Calculated properties

SrPtPoO6 (P312), (11-20) surface, 10.8 Å film | HISS | theoretical lowest direct bandgap 1.762 eV
delafossite PdCoO$_2$ (R$\bar{3}$m) | r2SCAN | near-Fermi-level density of states (DOS, window half-width ≈ 0.4 eV) 0.204 states/eV per atom
Rb3IrO4 (I4/mmm) | SevenNet-0 (machine-learned potential) | Hill shear modulus 12.28 GPa | Hill Young's modulus E$_H$ 32.32 GPa | elastic stiffness coefficient c$_{11}$ 63.00 GPa | elastic stiffness coefficient c$_{12}$ 32.28 GPa | elastic stiffness coefficient c$_{13}$ 13.00 GPa | elastic stiffness coefficient c$_{33}$ 37.77 GPa
CrRh (P4/mmm) | LDA | near-Fermi-level density of states (DOS, window half-width ≈ 0.4 eV) 1.091 states/eV per atom
tetragonal strontium hafnium oxide, Hf-site Ta, 25% Ta-doped | WC | theoretical energy of the lowest unoccupied state relative to the highest occupied state 0.000 eV
BaMgSiS4 (P21/m), neutral Mg vacancy, 28-atom cell, from the pure elements | PBEsol | defect formation enthalpy ΔH$_f$ 3.5 eV
TaW$_3$Mo$_4$ (Pmmm), neutral W vacancy defect (site 1 of 2), 32-atom host supercell | PBEsol | near-Fermi-level density of states (DOS, window half-width ≈ 0.4 eV) 0.591 states/eV per atom
BaMg$_2$PtAu (I4mm), neutral C interstitial, 25-atom supercell, referenced to the pure elements | r2SCAN | defect formation enthalpy ΔH$_f$ 1.7 eV